Calculated properties

| crystal | symmetry | case | theory | remark | result |
|---|---|---|---|---|---|
| monoclinic MoSTe | Cm | +3% [010] uniaxial strain | r2SCAN+D3(BJ) | - | unit cell dimension a 13.77 angstrom; length of lattice vector b 3.451 angstrom; lattice parameter c 10.04 angstrom; volumetric mass density 6.330 g/cm3; nearest-neighbor distance averaged over all atoms 2.500 angstrom; distance from molybdenum to the closest atom in its first coordination shell 2.374 angstrom |
| orthorhombic Ti2NbIr | Ama2 | - | PET-OMAD-S (machine-learned potential) | - | bulk elastic modulus 169 GPa |
| In5As4Sb | R3m | - | r2SCAN | - | heat of formation -0.35 eV per atom |
| monoclinic Mg2Bi2S4IBr | Cm | - | r2SCAN | - | heat of formation -1.07 eV per atom |
| tetragonal NbMo5W2 | P-4m2 | - | WC | doubtful: it includes the strain energy of another functional's geometry | mixing energy relative to Nb3W and Mo3W in the Pm-3n structure -17.38 meV/atom |
| hexagonal Zr3V3SiAs2 | P-62m | - | PBEsol+DMFT | - | maximum long-time d-shell magnetic moment in the paramagnetic phase 0.973 Bohr magnetons; maximum short-time (τ = 0) d-shell moment 2.105 Bohr magnetons; mass enhancement factor 1.839 |
| cubic ZrNi4Ga | F-43m | - | r2SCAN+rVV10 | - | electronic DOS in a window of about ±0.4 eV centered on the Fermi energy 0.773 states/eV per atom |
| trigonal HfSnS4 | P-3m1 | - | rVV10 | doubtful | c-axis phonon thermal conductivity κ_ph at room temperature 1.650 W m-1 K-1 |
| tetragonal AuCuInGaSe4 | I-4 | - | optB88-vdW | - | heat of formation -0.36 eV per atom |
| orthorhombic NiTeSe | Pmn21 | in the PdTeSe lattice | PBEsol+DMFT | - | maximum long-time d-shell magnetic moment in the paramagnetic phase 0.259 Bohr magnetons; maximum short-time (τ = 0) d-shell moment 1.062 Bohr magnetons; mass enhancement factor 1.568 |
| cubic Fr2MoAgCl6 | Fm-3m | - | r2SCANh | - | average volume per atom 28.7 Å³/atom |
| tetragonal TiRhCo2 | I4/mmm | pressure: 4.5 GPa | HISS | - | lowest zone-center optical phonon frequency (negative if imaginary) 29.27 cm^-1 |
| Cs3Bi3Se5S | Cm | - | r2SCAN | - | Γ-point frequency of the computational cell's topmost phonon branch 198.0 cm^-1; mixing energy relative to CsBiSe2 and CsBiS2 in the R3m structure 1.676 meV/atom |
| rhombohedral K6Au2Se3S | R3 | - | WC | doubtful | directional harmonic mean hole mass ⟨1/m_h*⟩⁻¹ 2.605 m_e |
| rhombohedral Ga5PN3Sb | R3m | - | PBEsol | - | average volume per atom 15.8 Å³/atom |
| Nb6C2ON3 | Cm | -2.4% biaxial strain in the (001) plane | SevenNet-l3i5 (machine-learned potential) | without LO-TO splitting | highest Γ-point phonon frequency 718 cm^-1 |